DFT results

With r2SCAN ΔSCF on r2SCAN+rVV10 geometries, we obtain for a surface Pd atom (bonded to 9 Pd, and to Ti of the adsorbate; level with the adsorbate-free surface's top heavy atom; one of 3 alike) beside the adsorbed product of the step TiCl4 → TiCl3* + Cl* on bare Pd(111) (coverage 0.95 per nm²) (remark: its lab check passed, but had no case like this; the product may have lower forms) a core-level Pd 3d5/2 binding energy (from the Fermi level, calibrated to one measured line) of 335.45 eV, a core-level Pd 3d5/2 binding-energy shift (relative to the substrate's own line) of 0.37 eV, an initial-state part of the Pd 3d5/2 shift (relative to the substrate's own line) of -0.04 eV and a final-state (screening) part of the Pd 3d5/2 shift (relative to the substrate's own line) of 0.41 eV.